{"formula": "In5CP2N2", "sg": "C2/m", "xc": "PBEsol", "DOS within ~0.4 eV of E_F [states/eV per atom]": 0.427}
{"formula": "Sc₂CoAl₈ intermetallic", "sg": "P4/mmm, tetragonal", "xc": "HSE06", "DOS within ~0.4 eV of E_F [states/eV per atom]": 0.258}